At the DFT-PBEsol level, Al5 Cu3 Ru2 (C2/m) shows a ΔEf of -0.38 eV per atom. At the DFT-PBEsol level, Co1 Mo4 Ni3 Rh8 (Cm) shows a ΔEf of -0.19 eV per atom. According to DFT-PBEsol, Al3 Ga2 In1 N7 Sc1 (Cm) has a ΔEf of -1.01 eV per atom. At the SevenNet-l3i5 (machine-learned potential) level, Sc2C (P-3m1) shows a ΔEf of -0.48 eV per atom. According to MACE-MPA-0 (machine-learned potential), Cu1 Ni2 S5 Te1 (Cm) (remark: doubtful: it includes the strain energy of another functional's geometry) has a ΔEf of -0.09 eV per atom. According to DFT (LDA), Al4 Co1 Cu2 (Cm) (remark: doubtful: it includes the strain energy of another functional's geometry) has a ΔEf of -0.23 eV per atom. According to DFT-PBEsol, chromium tetraboride (CrB4) (Pnnm) has a ΔEf of -0.35 eV per atom. At the DFT-HSE06 level, As4 Pd1 Pt3 Zr3 (Cm) shows a ΔEf of -1.00 eV per atom. At the DFT-PBEsol level, Fe1 Ni7 Pt4 (P-1) shows a ΔEf of -0.09 eV per atom. At the SevenNet-l3i5 (machine-learned potential) level, ordered Nb2.5Ta0.5Ge2 (P4/m) shows a ΔEf of -0.46 eV per atom. At the DFT-PBEsol level, Co3 Cu3 Ni1 (Imm2) shows a ΔEf of 0.05 eV per atom. At the MS2 level, Br3 Ge2 I3 Sr1 (Cm) (remark: doubtful: it includes the strain energy of another functional's geometry) shows a ΔEf of -1.01 eV per atom.